Simulation summary

When an Ag atom occupying a Pd lattice site in Ni₃PdSc₄ in #166 (1 in 4) is calculated with HSE06, the substitution energy is 1.71 eV. We ran PBEsol on Ca₄SrBaP₂Sb₂ in #107 and found that its calculated band gap is 1.49 eV. We ran AM05 on an Al atom occupying an As lattice site (site 2 of 2) in Mo₃Cs₂As₃ in #187 (1 in 12) and found that its density of states within about 0.4 eV of the Fermi level is 0.567 states/eV per atom. When a neutral Ge vacancy (site 1 of 2) in Ni2Ge in P-62m (27-atom cell, Ge-rich) is calculated with optB88-vdW (remark: doubtful: it includes the strain energy of another functional's geometry), the formation energy is 1.43 eV.